First-principles data

| Formula | Space group | Case | Functional | Remark | ⁶⁹Ga principal hyperfine coupling constant (smallest in magnitude) [MHz] | ⁶⁹Ga principal hyperfine coupling constant (second largest in magnitude) [MHz] | ⁶⁹Ga principal hyperfine coupling constant (largest in magnitude) [MHz] |
|---|---|---|---|---|---|---|---|
| monoclinic Ga₂O₃ | - | H at an interstitial site adjacent to Fe at the Ga position, charge +1, spin 5/2, on the Ga site with 6 O at a mean 2.00 Å, about Cs symmetry, nucleus: Ga with 6 O at 1.93 to 2.08 Å, 3.06 Å from the atom with the most spin, mean of 2 alike | HSE06 | the isotropic part lacks core polarization | 2.93 | 3.21 | 5.30 |
| wurtzite GaN | P6₃mc | F at an interstitial site, charge 0, spin 1/2, about Cs symmetry, nucleus: Ga with 4 N at 1.93 to 1.95 Å, 4.1 Å from the atom with the most spin, mean of 2 alike | HSE06 | this charge is never the stable one; the isotropic part lacks core polarization | 0.19 | -4.71 | -5.15 |